We ran r2SCAN-D4/SMD//B3LYP-D4 on the aqueous-phase reaction of HF with Si(SiH3)F2-SiH3 (Si cluster model) that breaks the Si-Si bond (2 further explicit waters, etchant at 1 mol/L, associative path) (remark: this method missed its lab check) and found that its activation free energy at 25 °C (largest rise from the reactants or any earlier minimum) is 79.6 kJ/mol and its lg(k/s⁻¹) per bond from Eyring theory at 25 °C and c(etchant) = 1 mol/L is -1.2.
When the aqueous oxidation of the Si-Si bond of Si(OH)3-SiH3 (a cluster model of silicon) by HO2⁻ (1 further explicit water, etchant at 1 mol/L, multistep oxidation) is calculated with DLPNO-CCSD(T)/CBS//B3LYP-D4 plus ωB97M-V/SMD solvation (remark: this method missed its lab check; with so few waters the separated reactants lie too high, so the etchant seems too reactive), the activation free energy at 25 °C (largest rise from the reactants or any earlier minimum) is 22.5 kJ/mol and the lg(k/s⁻¹) per bond from Eyring theory at 25 °C and c(etchant) = 1 mol/L is 8.9.
We ran ωB97M-V/C-PCM//B3LYP-D4 on the aqueous oxidation of the In-N bond of InCl2(H2O)-NH2 (a cluster model of InN) by H2O2 (3 further explicit waters, etchant at 1 mol/L, multistep oxidation) (remark: this method missed its lab check; probably too high, as this functional overestimates saddles with a long O-O bond; the metal has fewer neighbors than in many solids, so may react far more easily than its film; the metal may hold too few waters; ωB97M-V's barriers on metals are below measured ones) and found that its activation free energy at 25 °C (largest rise from the reactants or any earlier minimum) is 141.1 kJ/mol and its lg(k/s⁻¹) per bond from Eyring theory at 25 °C and c(etchant) = 1 mol/L is -11.9.
We ran ωB97M-V/C-PCM//B3LYP-D4 on NH3-assisted hydrolysis of the Si–O bond in the SiO2 cluster model Si(OH)2F-OSi(OH)3 in aqueous solution (3 further explicit waters, etchant at 1 mol/L, associative path) (remark: this method missed its lab check) and found that its activation free energy at 25 °C (largest rise from the reactants or any earlier minimum) is 46.6 kJ/mol and its lg(k/s⁻¹) per bond from Eyring theory at 25 °C and c(etchant) = 1 mol/L is 4.6.
When Ge-Ge bond cleavage in Ge(GeH3)3-GeH3 (a cluster model of germanium) by OH⁻ in aqueous solution (3 further explicit waters, etchant at 1 mol/L, direct path with no adduct) is calculated with PBE0-D3(BJ)/SMD//B3LYP-D4 (remark: this method missed its lab check; ωB97M-V's barriers for Ge and SiGe are far above those from measured etch rates), the activation free energy at 25 °C (largest rise from the reactants or any earlier minimum) is 118.8 kJ/mol and the lg(k/s⁻¹) per bond from Eyring theory at 25 °C and c(etchant) = 1 mol/L is -8.0.
We ran r2SCAN-D4/SMD//B3LYP-D4 on the aqueous-phase scission of the Si-C linkage by F⁻ in the Si(OH)2F-CH3 cluster representing a low-κ organosilicate dielectric (3 further explicit waters, etchant at 1 mol/L, associative path) (remark: this method missed its lab check) and found that its activation free energy at 25 °C (largest rise from the reactants or any earlier minimum) is 151.7 kJ/mol and its lg(k/s⁻¹) per bond from Eyring theory at 25 °C and c(etchant) = 1 mol/L is -13.8.
When the aqueous cleavage of the Si-Si bond of Si(OH)3-SiH2CH3 (a cluster model of carbon-doped silicon) by OH⁻ (3 further explicit waters, etchant at 1 mol/L, an alternative to the lowest path found, associative path) is calculated with LC-ωPBE-D3(BJ)/SMD//B3LYP-D4 (remark: this method missed its lab check), the activation free energy at 25 °C (largest rise from the reactants or any earlier minimum) is 63.2 kJ/mol.
When the wet-etch step in which HF and H3O⁺ in water jointly break the Si-O bond of the SiO2 cluster model SiF3-OSi(OH)F2 (3 further explicit waters, etchant at 1 mol/L, its parts already together, associative path) is calculated with r2SCAN-D4/SMD//B3LYP-D4 (remark: this method missed its lab check), the activation free energy at 25 °C (largest rise from the reactants or any earlier minimum) is 37.1 kJ/mol and the log10(k_Eyring/s⁻¹) per bond at 25 °C with 1 mol/L pre-associated etchant is 6.3.
When the aqueous cleavage of the B-O bond of [B(OH)F2-OSiH3]⁻ (a cluster model of borosilicate glass) by F⁻ (3 further explicit waters, etchant at 1 mol/L, an alternative to the lowest path found, direct path with no adduct) is calculated with PBE0-D3(BJ)/SMD//B3LYP-D4 (remark: this method missed its lab check; continuum solvation is poor at so high a charge), the activation free energy at 25 °C (largest rise from the reactants or any earlier minimum) is 152.6 kJ/mol.
We ran ωB97M-V/SMD//B3LYP-D4 on the aqueous oxidation of the Si-Si bond of SiH2(OH)-SiH2BH3⁻ (a cluster model of boron-doped silicon) by peracetic acid (3 further explicit waters, etchant at 1 mol/L, an alternative to the lowest path found, one-step oxidation) (remark: this method missed its lab check) and found that its activation free energy at 25 °C (largest rise from the reactants or any earlier minimum) is 104.1 kJ/mol.
We ran r2SCAN-D4/SMD//B3LYP-D4 on the aqueous oxidation of the Si-C bond of Si(OSiH3)3-CH3 (a cluster model of a low-k organosilicate) by HO2⁻ (3 further explicit waters, etchant at 1 mol/L, multistep oxidation) (remark: this method missed its lab check) and found that its activation free energy at 25 °C (largest rise from the reactants or any earlier minimum) is 60.0 kJ/mol and its lg(k/s⁻¹) per bond from Eyring theory at 25 °C and c(etchant) = 1 mol/L is 2.3.
We ran DLPNO-CCSD(T)/CBS//B3LYP-D4 plus ωB97M-V/SMD solvation on Si-N bond scission by aqueous HF in SiH(OH)2-NHSiH3 (a model cluster for Si3N4) (3 further explicit waters, etchant at 1 mol/L, an alternative to the lowest path found, associative path) (remark: this method missed its lab check; ωB97M-V's Si-N barriers are far below those from measured etch rates) and found that its activation free energy at 25 °C (largest rise from the reactants or any earlier minimum) is 69.0 kJ/mol.
We ran PBE0-D3(BJ)/SMD//B3LYP-D4 on aqueous Si–Si hydrolysis of the silicon model cluster Si(OH)3–SiH3 (4 further explicit waters, in pure water, an alternative to the lowest path found, associative path) (remark: this method missed its lab check) and found that its activation free energy at 25 °C (largest rise from the reactants or any earlier minimum) is 92.0 kJ/mol.
When aqueous-phase silicon–oxygen bond scission by HF2⁻ in silicon oxynitride modeled as the Si(NH2)3-OSiH3 cluster (3 further explicit waters, etchant at 1 mol/L, an alternative to the lowest path found, associative path) is calculated with r2SCAN-D4/SMD//B3LYP-D4 (remark: this method missed its lab check), the activation free energy at 25 °C (largest rise from the reactants or any earlier minimum) is 90.8 kJ/mol.
When the aqueous cleavage of the Sn-O bond of Sn(OH)3-OSn(OH)2CH3 (a cluster model of a tin-oxo resist) by water (3 further explicit waters, in pure water, hydrolysis) is calculated with PBE0-D3(BJ)/SMD//B3LYP-D4 (remark: this method missed its lab check; the metal has fewer neighbors than in many solids, so may react far more easily than its film; the metal may hold too few waters; ωB97M-V's barriers on metals are below measured ones; forms with a further bridge, which can be much lower, were left out), the activation free energy at 25 °C (largest rise from the reactants or any earlier minimum) is 35.2 kJ/mol and the log₁₀(k_TST/s⁻¹) per bond (pure H₂O, 25 °C) is 6.6.
When the reaction in water in which HF, acting with HCl, cleaves the Ge–Si bond of a Ge(SiH3)(OH)2-SiH3 cluster used to model SiGe (3 further explicit waters, etchant at 1 mol/L, its parts already together, an alternative to the lowest path found, direct path with no adduct) is calculated with ωB97M-V/SMD//B3LYP-D4 (remark: this method missed its lab check; ωB97M-V's barriers for Ge and SiGe are far above those from measured etch rates), the activation free energy at 25 °C (largest rise from the reactants or any earlier minimum) is 158.7 kJ/mol.
We ran LC-ωPBE-D3(BJ)/SMD//B3LYP-D4 on the aqueous oxidation of the Si-H bond of Si-H at a corner of a ten-atom cage cut from silicon and capped with H, as on a (111) face (a cluster model of silicon) by peracetic acid (3 further explicit waters, etchant at 1 mol/L, one-step oxidation) (remark: this method missed its lab check; B3LYP-D4 and ωB97M-V disagree, so the saddle may be misplaced) and found that its activation free energy at 25 °C (largest rise from the reactants or any earlier minimum) is 156.8 kJ/mol and its lg(k/s⁻¹) per bond from Eyring theory at 25 °C and c(etchant) = 1 mol/L is -14.7.
We ran LC-ωPBE-D3(BJ)/SMD//B3LYP-D4 on H3PO4 attack on GeH3-OH in water with cleavage of the Ge-O bond (3 further explicit waters, etchant at 1 mol/L, associative path) (remark: this method missed its lab check) and found that its activation free energy at 25 °C (largest rise from the reactants or any earlier minimum) is 53.5 kJ/mol and its lg(k/s⁻¹) per bond from Eyring theory at 25 °C and c(etchant) = 1 mol/L is 3.4.
We ran r2SCAN-D4/SMD//B3LYP-D4 on the aqueous cleavage of the Si-N bond of Si(OH)3-NH2 (a cluster model of silicon nitride) by F⁻ (3 further explicit waters, etchant at 1 mol/L, an alternative to the lowest path found, associative path) (remark: this method missed its lab check; ωB97M-V's Si-N barriers are far below those from measured etch rates) and found that its activation free energy at 25 °C (largest rise from the reactants or any earlier minimum) is 50.8 kJ/mol.
We ran ωB97M-V/SMD//B3LYP-D4 on the aqueous oxidation of the Ge-Si bond of Ge(GeH3)(SiH3)(OH)-SiH3 (a cluster model of SiGe) by peracetic acid (3 further explicit waters, etchant at 1 mol/L, multistep oxidation) (remark: this method missed its lab check; ωB97M-V's barriers for Ge and SiGe are far above those from measured etch rates) and found that its activation free energy at 25 °C (largest rise from the reactants or any earlier minimum) is 83.1 kJ/mol, its lg(k/s⁻¹) per bond from Eyring theory at 25 °C and c(etchant) = 1 mol/L is -1.8 and its log_10 of the per-bond second-order Eyring rate constant (M⁻¹ s⁻¹) at 25 °C in the dilute limit is -1.8.
We ran PBE0-D3(BJ)/SMD//B3LYP-D4 on the aqueous cleavage of the Si-N bond of Si(CH3)(OH)2-NHSiH3 (a cluster model of SiCN) by OH⁻ (3 further explicit waters, etchant at 1 mol/L, associative path) (remark: this method missed its lab check; ωB97M-V's Si-N barriers are far below those from measured etch rates) and found that its activation free energy at 25 °C (largest rise from the reactants or any earlier minimum) is 67.3 kJ/mol and its lg(k/s⁻¹) per bond from Eyring theory at 25 °C and c(etchant) = 1 mol/L is 1.0.
When Si–Sn bond cleavage in Si(OH)3-SnH3 (a cluster model of SiGeSn) by OH⁻ in aqueous solution (3 further explicit waters, etchant at 1 mol/L, associative path) is calculated with LC-ωPBE-D3(BJ)/SMD//B3LYP-D4 (remark: this method missed its lab check), the activation free energy at 25 °C (largest rise from the reactants or any earlier minimum) is 52.8 kJ/mol and the lg(k/s⁻¹) per bond from Eyring theory at 25 °C and c(etchant) = 1 mol/L is 3.5.
We ran PBE0-D3(BJ)/SMD//B3LYP-D4 on the splitting of the silicon–chlorine bond of Si(SiH3)3–Cl (a cluster mimicking silicon etched with a halogen) by solvent water with assistance from HF (3 further explicit waters, etchant at 1 mol/L, associative path) (remark: this method missed its lab check; the vibrations don't confirm a saddle) and found that its activation free energy at 25 °C (largest rise from the reactants or any earlier minimum) is 41.1 kJ/mol and its lg(k/s⁻¹) per bond from Eyring theory at 25 °C and c(etchant) = 1 mol/L is 5.6.
We ran ωB97M-V/C-PCM//B3LYP-D4 on acid hydrolysis of the Si–C bond in the low-k organosilicate cluster model SiF3-CH3 by aqueous H3O⁺ (1 further explicit water, etchant at 1 mol/L, an alternative to the lowest path found, direct path with no adduct) (remark: this method missed its lab check; a structure keeps a stray imaginary mode; with so few waters the separated reactants lie too high, so the etchant seems too reactive) and found that its activation free energy at 25 °C (largest rise from the reactants or any earlier minimum) is 205.9 kJ/mol.
We ran ωB97M-V/SMD//B3LYP-D4 on the aqueous cleavage of the Si-Si bond of Si(OSiH3)(SiH3)(OH)-SiH3 (a cluster model of silicon with oxygen) by water (3 further explicit waters, in pure water, associative path) (remark: this method missed its lab check) and found that its activation free energy at 25 °C (largest rise from the reactants or any earlier minimum) is 87.7 kJ/mol and its log₁₀(k_TST/s⁻¹) per bond (pure H₂O, 25 °C) is -2.6.
We ran PBE0-D3(BJ)/SMD//B3LYP-D4 on the aqueous cleavage of the Sn-O bond of Sn(OH)3-OSi(OH)3 (a cluster model of a silicate of Sn) by HF (3 further explicit waters, etchant at 1 mol/L, an alternative to the lowest path found, a path on which the metal first binds the new group) (remark: this method missed its lab check; the metal has fewer neighbors than in many solids, so may react far more easily than its film; the metal may hold too few waters; ωB97M-V's barriers on metals are below measured ones; forms with a further bridge, which can be much lower, were left out) and found that its activation free energy at 25 °C (largest rise from the reactants or any earlier minimum) is 44.0 kJ/mol.
When the splitting of the silicon–bromine bond of SiH(SiH3)2–Br (a cluster mimicking silicon etched with a halogen) by solvent water with assistance from HF (3 further explicit waters, etchant at 1 mol/L, associative path) is calculated with ωB97M-V/SMD//B3LYP-D4 (remark: this method missed its lab check; rough, as its top isn't a saddle), the activation free energy at 25 °C (largest rise from the reactants or any earlier minimum) is 31.5 kJ/mol, the lg(k/s⁻¹) per bond from Eyring theory at 25 °C and c(etchant) = 1 mol/L is 7.3 and the log_10 of the per-bond second-order Eyring rate constant (M⁻¹ s⁻¹) at 25 °C in the dilute limit is 7.3.
We ran PBE0-D3(BJ)/SMD//B3LYP-D4 on Ge–Ge bond scission in the Ge model cluster GeH(GeH3)(OH)–GeH3 by F⁻(aq) (3 further explicit waters, etchant at 1 mol/L, an alternative to the lowest path found, associative path) (remark: this method missed its lab check; rough, as a constrained structure stands in for a saddle; ωB97M-V's barriers for Ge and SiGe are far above those from measured etch rates) and found that its activation free energy at 25 °C (largest rise from the reactants or any earlier minimum) is 124.6 kJ/mol.
We ran ωB97M-V/C-PCM//B3LYP-D4 on Ge–O bond cleavage in Ge(OH)F2-OGe(OH)3 (a cluster model of GeO2) by HF2⁻ in aqueous solution (3 further explicit waters, etchant at 1 mol/L, associative path) (remark: this method missed its lab check) and found that its Gibbs free energy barrier at 25 °C (largest rise from the reactants or any preceding minimum, including off-path minima) is 36.9 kJ/mol and its lg(k/s⁻¹) per bond from Eyring theory at 25 °C and c(etchant) = 1 mol/L is 6.3.
When the breaking of the Si–H bond in Si(OH)3-H by aqueous OH⁻ (3 further explicit waters, etchant at 1 mol/L, associative path) is calculated with ωB97M-V/C-PCM//B3LYP-D4 (remark: this method missed its lab check), the activation free energy at 25 °C (largest rise from the reactants or any earlier minimum) is 46.4 kJ/mol and the lg(k/s⁻¹) per bond from Eyring theory at 25 °C and c(etchant) = 1 mol/L is 4.7.
We ran LC-ωPBE-D3(BJ)/SMD//B3LYP-D4 on the wet-etch step in which HF and H3O⁺ in water jointly break the Si-O bond of the SiO2 cluster model Si(OSiH3)2(OCH3)-OSiH3 (3 further explicit waters, etchant at 1 mol/L, its parts already together, an alternative to the lowest path found, associative path) (remark: this method missed its lab check) and found that its activation free energy at 25 °C (largest rise from the reactants or any earlier minimum) is 67.0 kJ/mol.
We ran ωB97M-V/SMD//B3LYP-D4 on the reaction in which Br2 oxidizes the Si-Si bond of the silicon model cluster SiH2(SiH3)-SiH3 in water (3 further explicit waters, etchant at 1 mol/L, one-step oxidation) (remark: this method missed its lab check; a lower path may exist) and found that its activation free energy at 25 °C (largest rise from the reactants or any earlier minimum) is 88.9 kJ/mol, its lg(k/s⁻¹) per bond from Eyring theory at 25 °C and c(etchant) = 1 mol/L is -2.8 and its log_10 of the per-bond second-order Eyring rate constant (M⁻¹ s⁻¹) at 25 °C in the dilute limit is -2.8.